Calculated properties

| crystal | symmetry | system | method | remark | result |
|---|---|---|---|---|---|
| TiN/Al0.67Sc0.33N/TiN stack in short circuit ((0001)-oriented wurtzite film, Ti-terminated (111) electrodes) | - | 8 cation planes thick, ordered alloy with zigzag chains of the rarer cation, rock-salt TiN strained to fit the film, abrupt single-domain model, with 2/3 N added for each outermost cation at its top interface, polarized away from the top interface | TASK on r2SCAN+rVV10 geometries | the same calculation in HSE06 missed its lab check; the electrode is strained by up to 5.6%; an electrode reconstructed | electron barrier Φ_e at the interface with negative bound polarization charge 2.24 eV; electron Schottky barrier height with polarization pointing toward the interface 2.08 eV; Φ_p (P pointing away from the interface) 1.76 eV; p-type SBH (polarization into the interface) 1.92 eV |
| low-density amorphous InGaZnO4 (5.24 g/cm³) | - | 11 O atoms (those within 4 Å of the defect) at an O vacancy (charge 0; the missing O was bonded to 1 Ga and 3 Zn; nearest metals Ga at 1.6 Å, Zn at 1.7 Å, Zn at 2.5 Å, Zn at 2.6 Å and Zn at 3.7 Å) | r²SCAN | not checked against measurements; a learned potential made the glass | average initial-state O 1s core-level binding energy shift relative to the same atoms in the defect-free structure 0.02 eV |
| IrSi | No. 62 | 0.2 at.% excess Si | PBEsol + transition-state theory with r2SCAN vibrations | the same calculation in r2SCAN missed its lab check on diffusion in compounds; the perfect crystal would probably distort at 0 K; a lower path may exist; the crystal distorts easily, so it may depend on the cell; may not be converged with the cell's size | activation energy for net-transport (non-tracer) diffusion of Ir along the c axis at 300 °C 3.23 eV; log10 of the mass-transport (non-tracer) diffusion coefficient of Ir along the c axis in cm²/s at 100 °C -47.9; log10 of the mass-transport (non-tracer) diffusion coefficient of Ir along the c axis in cm²/s at 300 °C -32.7; log10 of the mass-transport (non-tracer) diffusion coefficient of Ir along the c axis in cm²/s at 400 °C -28.5 |
| gaseous SnOCl | - | name: chlorooxotin | r2SCAN-D4//ωB97X-D3(BJ) | not checked against measurements | vertical ionization energy 10.05 eV; IE_ad (rearranged cation structure) 8.86 eV; vertical electron affinity 2.77 eV; EA (adiabatic) 3.15 eV; VDE of the anion 3.39 eV |
| first transition state in the aqueous cleavage of the Si-O bond of Si(OH)F2-OSiH3 (a cluster model of SiO2) by water (helped by F⁻) | - | 3 further explicit waters, etchant at 1 mol/L, associative path; at this point: Si-O forms and H transfer | B3LYP-D4/C-PCM | - | Si–O(leaving group) distance 1.623 Å; imag. freq. (abs. value) 157 cm-1; r(Si–O, forming) 2.195 Å; ∠(incoming group···central atom–leaving group) 87 deg |
| AlCl3 adsorbed on the fluorinated m-ZrO2(-111) surface with a surface F density of 18.0 nm⁻² | - | coverage 0.75 per nm², intact | r2SCAN+rVV10 | the surface is metastable, as it has a lower form; a bond of the surface opens | shortest bond from adsorbate Cl to surface Zr 2.72 Å; shortest bond from adsorbate Al to surface F 1.76 Å; largest change in Al-Cl bond length on adsorption 0.151 Å |
| wurtzite ZnO | - | Ga-for-Zn substitution (Ga_Zn), charge +1 | r²SCAN | such values missed their lab check, which had only other elements | initial-state chemical shift of the Zn 2p binding energy with respect to the defect-free host, averaged over 6 atoms located 3.2 Å from the center of the defect 0.53 eV; initial-state chemical shift of the Zn 2p binding energy with respect to the defect-free host, averaged over 6 atoms located 3.3 Å from the center of the defect 0.53 eV |
| gas-phase reaction BH2(NH2) → BH(NH2) + H | - | - | a collision-limit estimate on PBE0-D3(BJ) | not checked against measurements | upper bound on log10(k∞/s⁻¹) at 200 °C -30.0; upper bound on log10(k∞/s⁻¹) at 300 °C -21.7; upper bound on log10(k∞/s⁻¹) at 400 °C -15.9 |
| first transition state in the aqueous cleavage of the Si-N bond of Si(OPO(OH)2)(OH)2-NHSiH3 (a cluster model of nitride in phosphoric acid) by OH⁻ | - | 3 further explicit waters, etchant at 1 mol/L, associative path; at this point: Si-O forms and H transfer | B3LYP-D4/C-PCM | - | Si–N(leaving group) distance 1.866 Å; imag. freq. (abs. value) 132 cm-1; r(Si–O, forming) 2.358 Å; ∠(incoming group···central atom–leaving group) 174 deg |
| surface reaction Al(CH3CH(CH2)CH3)3Cl(ads) → Al(CH3CH(CH2)CH3)3(ads) + Cl(ads) on RhAl(110) with mixed Al/Rh termination | - | - | harmonic transition-state theory on optB88-vdW//rev-vdW-DF2 | the same calculation in rev-vdW-DF2 missed its lab check on barriers; the barrier may be too low, as DFT didn't follow the whole path | decadic logarithm of the forward rate coefficient in s⁻¹ at 200 °C 8.9; decadic logarithm of the forward rate coefficient in s⁻¹ at 300 °C 9.7; decadic logarithm of the forward rate coefficient in s⁻¹ at 400 °C 10.2; base-10 logarithm of the per-site reverse rate constant in s⁻¹ at 300 °C and unit coverages 7.4 |
| the reaction MoO2(NH3)Cl2* → MoO2(NH2)Cl2* + H* on Mo/N-terminated β-Mo2N(001) | - | - | harmonic transition-state theory on r2SCAN+rVV10//rev-vdW-DF2 | the same calculation in rev-vdW-DF2 missed its lab check on barriers; only an estimate, as no saddle converged | decadic logarithm of the forward rate coefficient in s⁻¹ at 200 °C -8.6; decadic logarithm of the forward rate coefficient in s⁻¹ at 300 °C -4.8; decadic logarithm of the forward rate coefficient in s⁻¹ at 400 °C -2.2; base-10 logarithm of the per-site reverse rate constant in s⁻¹ at 300 °C and unit coverages -3.0 |
| non-crystalline Si3N4 with 4.3 surface NH2 and 4.3 surface NH per square nanometer | - | reaction NH2* + PhCOOH → C7H5O2* + NH3 (PhCOOH = benzoic acid), 1.16 nm² cell, gas at 10 Pa | transition-state theory on rev-vdW-DF2//r2SCAN+rVV10 | this method missed its lab check on sticking probabilities; its edge-sharing tetrahedra may be unusually reactive; one patch of a glass that a learned potential made; the slab has a lower form | activation energy for reaction out of the adsorbed state from the Arrhenius equation at 250 °C 0.94 eV; decadic logarithm of the rate coefficient in s⁻¹ for reaction out of the adsorbed state at 250 °C 3.8; decadic logarithm of the reverse reaction rate constant, k in s⁻¹, at 250 °C 4.2; log10 of the reaction probability at 250 °C -4.5 |
| one Mg atom on free-standing graphene with a divacancy | - | - | HSE06+rVV10 on r2SCAN+rVV10 geometries | the same calculation in r2SCAN+rVV10 missed its lab check | adsorption energy at the most stable site, relative to the isolated atom (positive = bound) 1.72 eV; transition-state energy for penetration relative to the free atom -0.82 eV; relative energy of the deepest site (zero: adatom on pristine sheet) -1.54 eV; energy at the through-sheet saddle point with respect to an adatom on the defect-free sheet -0.65 eV |
| AlN(0001) (top-layer Al sites: 75% Al-OH, 25% Al-H2O) | - | etch step *Al + *OH + HF(g) + H2O(g) → *Al-F + H2O(g) + H2O(g) (HF turning OH into H2O, with H2O as the proton's relay), 1.00 nm² cell | HSE06-D3(BJ)//r2SCAN+rVV10 | one edge is a state of the slab's back; other bonds change too; the polar slab has an unscreened field; the surface is metastable, as it has a lower form | calculated band gap E_g of the thin slab after reaction (surface states included, any gas-phase product removed) 4.02 eV; vacuum-aligned highest occupied level of the product slab, free of gaseous products -7.71 eV; E_LUMO − E_vac of the slab (after the step, any gaseous product desorbed) -3.69 eV |
| gas-phase reaction Co(acac)2 → Co(acac) + acac | - | acac: acetylacetonato | ωB97M-V//PBE0-D3(BJ) | not checked against measurements | bond dissociation enthalpy at 298 K 439.8 kJ/mol; Gibbs free energy change of the reaction at 298 K and 1 bar 376 kJ/mol; Gibbs free energy change of the reaction at 500 K and 1 bar 332 kJ/mol; Gibbs free energy change of the reaction at 700 K and 1 bar 288 kJ/mol |
| hydroxylated alpha-Al2O3 (0001) surface with 15.3 bridging OH groups per square nanometre | - | reaction O-H* + O-ZrCl3* → (O)2ZrCl2* + HCl (later ligand exchange; following O-H* + ZrCl4 → O-ZrCl3* + HCl; the grafted Zr is bonded to one O and two OH of the surface), 1.37 nm² cell | ωB97M-V//r2SCAN+rVV10 | not checked against measurements | reaction energy to infinitely separated products (best site among those sampled) 1.74 eV |